- magnesium palladium oxide (Mg₂PdO₄) (space group Imma): r2SCAN bulk elastic modulus 153 GPa